DFT results

ordered ZrTa0.5Nb0.5N2 (space group P-6m2), (11-20) in-plane biaxial strain of +0.75% | DFT (PBE) | lattice constant a 3.081 Å | lattice constant c 11.24 Å | density 9.261 g/cm³ | mean distance to the nearest neighbour 2.238 Å | shortest distance from Nb to its first shell of neighbours 2.220 Å | longest distance from Nb to its first shell of neighbours 2.232 Å
ordered In0.2Ga0.8P (space group R3m) | DFT (PBEsol) | lattice constant a 3.905 Å | lattice constant c 48.01 Å | density 4.309 g/cm³ | mean distance to the nearest neighbour 2.368 Å | shortest distance from P to its first shell of neighbours 2.343 Å | longest distance from P to its first shell of neighbours 2.537 Å